1. bare GaN(10-10) surface, O atom (bonded to C, and to Ga of the surface; one of 2 alike) of intact adsorbed CO2, 1.01 nm⁻² coverage: r2SCAN+rVV10 r(O-C) 1.29 Å, adsorbate–substrate bond distance d(O–Ga) 2.08 Å, z coordinate relative to the highest non-hydrogen atom of the slab without adsorbate 1.8 Å
2. ZrSiO4 [I41/amd], Y on Zr's site next to a vacancy of O, charge +1, atom: Zr with 7 O at 2.07 to 2.40 Å, 2.4 Å from the defect: r2SCAN meta-GGA ground-state partial charge on zirconium from Bader analysis 2.74 e, Zr Bader charge variation ΔQ with respect to the perfect lattice -0.01 e